Calculations on mode I cleavage on (100) in Cu3Sn (space group Pmmn, orthorhombic) (D0_a, with b < c < a, cut between layers 1.35 Å apart, one face exposing both Cu and Sn, the other exposing Cu only) with r2SCAN meta-GGA yield a cohesive stress at a rigid separation of 1.4 Å of 10.2 GPa, a cohesive stress at a rigid separation of 1.9 Å of 6.06 GPa, a cohesive stress at a rigid separation of 2.6 Å of 2.29 GPa and a cohesive stress at a rigid separation of 3.6 Å of 0.64 GPa.
With r2SCAN meta-GGA, we obtain for cleavage on the (0001) plane of InGaZnO4 (space group R3m) (cation-ordered R3m structure, cut between atomic planes 1.96 Å apart, with O outermost on one side and Ga and O on the other) a cohesive stress at a rigid separation of 0.15 Å of 18.4 GPa, a cohesive stress at a rigid separation of 0.3 Å of 26.2 GPa, a cohesive stress at a rigid separation of 0.45 Å of 28.5 GPa, a cohesive stress at a rigid separation of 0.5 Å of 28.9 GPa, a cohesive stress at a rigid separation of 0.6 Å of 28.2 GPa and a cohesive stress at a rigid separation of 0.8 Å of 24.9 GPa.
With r2SCAN meta-GGA, we obtain for (0001) cleavage through a layer of substitutional Fe on Ru sites in Ru (space group P63/mmc, hexagonal) (Fe coverage 3.95 atoms nm⁻² or 1 per 4 primitive 1×1 cells, no net cell charge, cleavage through a 2.13 Å interlayer gap) a cohesive stress at a rigid separation of 0.25 Å of 30.2 GPa, a cohesive stress at a rigid separation of 0.45 Å of 36.7 GPa, a cohesive stress at a rigid separation of 0.54 Å of 37.2 GPa, a cohesive stress at a rigid separation of 0.65 Å of 36.7 GPa, a cohesive stress at a rigid separation of 0.9 Å of 32.3 GPa and a cohesive stress at a rigid separation of 1.4 Å of 20.4 GPa.
With r2SCAN meta-GGA, we obtain for (100) cleavage through a layer of substitutional Hf on Mo sites in Mo (space group Im-3m, cubic) (Hf coverage 2.52 atoms nm⁻² or 1 per 4 primitive 1×1 cells, no net cell charge, cleavage through a 1.58 Å interlayer gap) (remark: r2SCAN probably overstates the clean faces' magnetism) a cohesive stress at a rigid separation of 2.2 Å of 12.4 GPa.